Computed values

dissociative electron capture by gaseous IrF(NH$_2$) to give Ir(NH$_2$) + F⁻; r2SCAN-D4//ωB97X-D3(BJ) (remark: not checked against measurements; a ground state's spin is unsure); 0 K thermochemical threshold energy: 1.63 eV